At the HSE06 ΔSCF on r²SCAN geometries level, an In atom (with a share of the trapped electrons; neighbours O at 2.12 and 2.22 Å; nearest metal Ga at 3.09 Å; 2.48 Å from the defect) at an O vacancy holding one H (charge -1; as H on metal; the missing O was bonded to 2 In and 1 Ga; nearest metals Ga at 1.9 Å, In at 2.3 Å, In at 2.5 Å, In at 3.6 Å and Ga at 3.7 Å) in amorphous oxide of In and Ga in the atomic ratio 1:1 (remark: not checked against measurements; a learned potential made the glass; it may ionize in a larger cell; metals trap two of the electrons, and in HSE06 such forms are almost never as stable as charge +1; without the cell's charged background, about 0.2 eV higher per unit of positive charge) shows a core-level In 3d binding-energy shift (relative to its element's mean in the defect-free film) of -0.95 eV. According to PBEsol ΔSCF on r²SCAN+rVV10 geometries, a Cl atom (bonded to 3 Cu of the surface) of the adsorbed product of the step BCl3 → BCl2* + Cl* on adsorbate-free Cu(111) (adsorbed at a surface density of 1.14 × 10¹⁴ per cm²) (remark: not checked against measurements; the product may have lower forms) has a core-level Cl 2p3/2 binding-energy shift (relative to Cl bonded to B in gaseous BCl3, after adding the adsorbate-free surface's work function) of -3.51 eV. According to PBEsol on r²SCAN+rVV10 geometries, a vacuum-separated Hf0.5Zr0.5O2 (111) slab containing 6 cation planes and constructed from the non-centrosymmetric orthorhombic structure (space group Pca2_1) (polar axis c, Hf and Zr in alternate planes, with 1 × (OH⁻ added on the positive face and H⁺ added on the negative face), doped with 1 Ge for Hf per 45 Å² cell, dopants in the outermost cation layer at the polarization's positive face) (remark: the same calculation in r2SCAN+rVV10 missed its lab check) has a segregation energy from the film's middle (negative if favorable) of -0.746 eV per Ge. At the TASK level, an O vacancy near the interface between amorphous HfO2 and monolayer WS2, HfO2 on top (5.1 Å deep in the a-HfO2 layer measured from interface 2, bonded to 3 Hf) (remark: one site in one model; one charge is only metastable; the defect moves or rebonds away from this site; not converged with the cell's size; a lower structure may be missing; the same calculation in HSE06 missed its lab check) shows a transition level above valence band of monolayer WS2 (+2/+1) of 5.47 eV and a transition level above valence band of monolayer WS2 (+2/0) of 3.95 eV. At the r2SCAN meta-GGA level, grain-boundary diffusion of interstitial F along the Σ5 (310)[001] STGB of CsCl-type RhAl (remark: not checked against measurements) shows a segregation energy from the same defect in bulk RhAl (negative if bound) of -3.08 eV. At the RPBE//rev-vdW-DF2 level, a NiCl adsorbate on Si-terminated NiSi2(111) bearing 7.8 H atoms nm⁻² (1.15 nm² surface supercell) (remark: the same calculation in rev-vdW-DF2 missed its lab check on clean surfaces; an adsorbed state may be short-lived) shows a formation energy (against Ni(s), HCl(g) and H2(g)) of -0.27 eV and a change in adsorption energy from the clean surface (positive if weaker) of 0.88 eV. According to r²SCAN on HSE06 geometries, a nearest-neighbor Hf(Al)–O(N) pair in wurtzite aluminium nitride (space group P6_3mc) (defect charge +1, electron spin 1/2, point symmetry ~C1) has a net spin on all the Al atoms of 0.32 electrons, a net spin on all the Hf atoms of 0.34 electrons, a net spin on all the N atoms of 0.25 electrons and a net spin on all the O atoms of 0.09 electrons. According to TASK, Zn replacing Al near the interface of an amorphous Al2O3 layer on amorphous InGaZn4O7 (5.1 Å deep in the a-Al2O3 layer measured from interface 2, bonded to 5 O) (remark: one site in one model; includes a wider rearrangement of the stack; involves a charge at which the stack's own anions bond to each other; not converged with the cell's size; the same calculation in HSE06 missed its lab check) has a transition level above valence band of amorphous InGaZn4O7 (+1/-1) of 0.54 eV. At the HSE06 on r²SCAN geometries level, a Zn atom (bonded to 4 O; 3.34 Å from the defect) at an O vacancy (charge 0; the missing O was bonded to 2 Ga and 1 Zn; nearest metals Ga at 1.4 Å, Zn at 1.7 Å, Ga at 1.8 Å, Zn at 3.3 Å and Ga at 3.5 Å) in amorphous Ga-Zn oxide (Ga:Zn = 2:1) (remark: such values missed their lab check; a learned potential made the glass) shows a quadrupole coupling C_Q of ⁶⁷Zn of 24.6 MHz. At the harmonic transition-state theory on rev-vdW-DF2 level, cleavage of one Al–CH3CH(CH2)CH3 bond in adsorbed Al(CH3CH(CH2)CH3)3 to give Al(CH3CH(CH2)CH3)2* + CH3CH(CH2)CH3* on the Al-terminated RuAl(100) slab precovered by 3.7 Cl atoms per nm² (1.61 nm² surface supercell) (remark: this method missed its lab check on clean surfaces' barriers; may be too fast, as any rise to the separated fragments isn't counted) shows a log10 of the forward rate constant in s⁻¹ (200 °C) of 5.8, a log10 of the forward rate constant in s⁻¹ (300 °C) of 7.1, a log10 of the forward rate constant in s⁻¹ (400 °C) of 8.0 and a log10 of the reaction probability per collision from the gas (300 °C, if the layer doesn't block it) of 0.0. According to ωB97M-V/SMD//B3LYP-D4, Cd(OH)(H2O)2–TeH + H3O⁺(aq) (Cd–Te acid hydrolysis, CdTe cluster model) (explicit solvation by 3 extra waters, 1 molar etchant, hydrolytic mechanism) (remark: this method missed its lab check; the metal has fewer neighbors than in many solids, so may react far more easily than its film; the metal may hold too few waters; ωB97M-V's barriers on metals are below measured ones) has a Gibbs energy barrier at 25 °C (largest rise from the reactants or any minimum reached first) of 46.6 kJ/mol and a log10 of the Eyring rate per bond in s⁻¹ (25 °C, 1 mol/L of etchant) of 4.6. According to r2SCAN meta-GGA, an O atom (bonded to 1 In and 2 Ga; 2.76 Å from the defect) at an O vacancy holding one H (charge +1; as H on metal; the missing O was bonded to 2 In and 1 Ga; nearest metals Ga at 1.7 Å, In at 2.4 Å, In at 2.6 Å, In at 3.3 Å and In at 3.6 Å) in a-In–Ga–Zn–O with cation ratio In:Ga:Zn = 4:1:1 (remark: not checked against measurements; a learned potential made the glass; without the cell's charged background, about 0.2 eV higher per unit of positive charge; with the core hole its sign may differ) has an initial-state O 1s binding-energy shift (relative to its element's mean in the defect-free film) of 0.20 eV and an initial-state O 1s binding-energy shift (relative to the same atom without the defect) of 0.13 eV. According to r2SCAN meta-GGA, a Ga atom (neighbours O at 1.82, 1.86 and 1.87 Å; H at 1.59 Å; nearest metal Zn at 3.11 Å; 1.59 Å from the defect) at interstitial H (charge -1; as H on metal; nearest metals Ga at 1.6 Å, Zn at 1.8 Å, Ga at 2.8 Å, Ga at 2.9 Å and In at 3.1 Å) in a-In–Ga–Zn–O with cation ratio In:Ga:Zn = 1:4:1 (remark: not checked against measurements; a learned potential made the glass; usually not the lowest form at this charge; includes a lasting rearrangement of the glass; without the cell's charged background, about 0.2 eV higher per unit of positive charge; with the core hole its sign may differ) has an initial-state Ga 1s binding-energy shift (relative to its element's mean in the defect-free film) of -0.27 eV and an initial-state Ga 1s binding-energy shift (relative to the same atom without the defect) of -0.59 eV. According to HSE06 hybrid DFT, the Σ67 (337)[1-10] symmetric tilt grain boundary in rock-salt MgO (remark: not checked against measurements) has a work of separation of 2.04 J/m². At the r²SCAN with semicore states level, an O atom (bonded to 2 In and 2 Ga at 1.92 to 2.26 Å) in a-In–Ga–Zn–O with cation ratio In:Ga:Zn = 2:3:1 (defect-free, melt-quenched sample 7) (remark: such values missed their lab check; a learned potential made the glass) shows a quadrupole coupling C_Q of ¹⁷O of -1.17 MHz. According to rev-vdW-DF2, SiHCl3* dissociation to SiCl3* and H* on C6H6-precovered (1.7 nm⁻²), Si-terminated C54-TiSi2(111) (1.82 nm² surface supercell) (remark: this method missed its lab check on clean surfaces' barriers; an adsorbed state may be short-lived; no saddle, as the path falls straight to the products; the top lies below the separated reactants or products) has an energy of the proposed path's top above the adsorbed reactant of -0.02 eV.